Simulation summary

PbGeF6 (R-3, No. 148) by DFT-r2SCAN -> distance to the next valence band 0.94 eV
GaTaO4 (C2/m) by DFT-r2SCAN -> distance to the next valence band 0.02 eV
AgAlGeTe4 (I-4) by r²SCAN+rVV10 -> distance to the next valence band 0.00 eV
LiZn(CO3)(OH) (Pmn21, No. 31) by DFT-r2SCAN -> distance to the next valence band 0.00 eV
Li2AgNpO6 (C2/m) by DFT-r2SCAN (remark: Its Ag is formally divalent, but has no moment here. Opposed spins weren't tried, and may lie lower and have a far wider gap, so this state and its values may be false) -> distance to the next valence band 0.23 eV
Ac2HgO4 (actinium mercury oxide) (C2/m, No. 12) by DFT-r2SCAN -> distance to the next valence band 0.01 eV
NaGeS2 (P2/m, No. 10) by DFT-r2SCAN -> distance to the next valence band 0.02 eV
Mg2Si2As3P (C2, No. 5) by DFT-r2SCAN -> distance to the next valence band 0.22 eV
Al2Cu2Te3S (C2, No. 5) by r²SCAN+rVV10 -> distance to the next valence band 0.12 eV
Na2VO2(PO4) (P21/c) by DFT-r2SCAN -> distance to the next valence band 0.00 eV
ZnAu2F12 (zinc gold fluoride) (C2/c, No. 15) by DFT-r2SCAN -> distance to the next valence band 0.00 eV
BaSrSb2 (P-62m) by r²SCAN+rVV10 -> distance to the next valence band 0.00 eV
CsAgSe4 (cesium silver selenide) (P212121, No. 19) by r²SCAN+rVV10 -> distance to the next valence band 0.00 eV
CaMg5P4 (calcium magnesium phosphide) (P-3m1, No. 164) by DFT-r2SCAN -> distance to the next valence band 0.23 eV
Ba3PbS4O16 (Pm, No. 6) by DFT-r2SCAN -> distance to the next valence band 0.01 eV
BeBaAsH (P4/nmm, No. 129) by DFT-r2SCAN -> distance to the next valence band 0.00 eV
Mg2Rb2TeO6 (C2/m, No. 12) by DFT-r2SCAN -> distance to the next valence band 0.13 eV
Ge2Br3F (C2/m, No. 12) by r²SCAN+rVV10 -> distance to the next valence band 0.00 eV
CuLaOS (P4/nmm, No. 129) by DFT-r2SCAN -> distance to the next valence band 0.00 eV
Mg2Ge3O8 (C2/m, No. 12) by DFT-r2SCAN -> distance to the next valence band 0.03 eV
GaZrF5 (C2/c) by DFT-r2SCAN -> distance to the next valence band 0.57 eV
SrLaAuSeS2 (Cmcm) by r²SCAN+rVV10 -> distance to the next valence band 0.00 eV
YBi2NpO8 (yttrium bismuth neptunium oxide) (Cmmm, No. 65) by DFT-r2SCAN -> distance to the next valence band 1.31 eV
SrYCuS3 (strontium yttrium copper sulfide) (Cmcm, No. 63) by DFT-r2SCAN -> distance to the next valence band 0.01 eV
Na4Br3Cl (Pm-3m, No. 221) by r²SCAN+rVV10 -> distance to the next valence band 0.00 eV
C16H17NO5S (P-1, No. 2) by r²SCAN+rVV10 -> distance to the next valence band 0.12 eV
ZnCa2AsN (P21/m, No. 11) by DFT-r2SCAN -> distance to the next valence band 0.58 eV
In(NO3)3·5H2O (C2/c, No. 15) by r²SCAN+rVV10 -> distance to the next valence band 0.00 eV
NaYGeO4 (Pnma) by DFT-r2SCAN -> distance to the next valence band 0.00 eV
CdTlSbCl6 (P312, No. 149) by r²SCAN+rVV10 -> distance to the next valence band 1.25 eV
Sr2CaS3 (strontium calcium sulfide) (Immm, No. 71) by r²SCAN+rVV10 -> distance to the next valence band 0.00 eV
C8H6BrIN2O3 (P-1, No. 2) by r²SCAN+rVV10 -> distance to the next valence band 0.03 eV